PBEsol + Boltzmann transport with a constant relaxation time gives Heusler Ni₂HfAl [Fm3̄m, No. 225] (r2SCAN structure) (remark: the same calculation in r2SCAN missed its lab check on Hall coefficients for a constant mean free path; the mean Hall coefficient's sign depends on the scattering that is assumed) a low-field ordinary Hall constant at 295 K (positive if hole-like) of 0.167 ×10⁻¹⁰ m³/C.
HSE06 + Boltzmann transport with a constant relaxation time predicts that TlTe [I4/mcm] (r2SCAN structure) (remark: the same calculation in r2SCAN missed its lab check on Hall coefficients for a constant mean free path; without dispersion, so weakly bound layers or chains may lie too far apart; a component's sign depends on the scattering that is assumed; so anisotropic that a polycrystal's value can lie far from the mean) has an ordinary RH at 295 K (H ∥ a, low-field limit, negative if electron-like) of -7.74 ×10⁻¹⁰ m³/C, an initial slope dρ_H/dB of the ordinary Hall resistivity at 295 K for B ∥ c (negative if electron-like) of 29.3 ×10⁻¹⁰ m³/C and an ordinary Hall coefficient R0 in the weak-field limit at 295 K, averaged over directions (negative for electron-like carriers) of 4.62 ×10⁻¹⁰ m³/C.